{"formula": "aluminum", "sg": "Fm-3m, No. 225", "case": "decohesion at a (111) layer of interstitial oxygen atoms, 3.63 O per nm² or 1 per 4 primitive cells of the plane, neutral cell, cut between atomic planes 2.30 Å apart", "xc": "RPBE on rescaled r2SCAN geometries", "remark": "not checked against measurements", "change in relaxed ideal work of fracture per O atom (energy at the new surface minus that in the bulk, negative if embrittling) [eV]": -1.05, "relative change in relaxed W_sep vs. the pure crystal [%]": -38.7, "energy per unit cross-sectional area to cleave into two relaxed surfaces [J m-2]": 0.927}